Hf(NEtMe)4 adsorbed on bare Si0.5Ge0.5(100), with buckled dimers (p(2×2)), coverage 0.41 per nm², intact
functional: r2SCAN+rVV10
remark: one random arrangement of the alloy
shortest Hf-Ge bond length between adsorbate and surface: 3.01 Å
shortest N-Si bond length between adsorbate and surface: 1.87 Å
largest Δd(Hf-N) on adsorption: 0.345 Å
largest Δd(C-N) on adsorption: 0.055 Å
largest Δd(C-H) on adsorption: -0.014 Å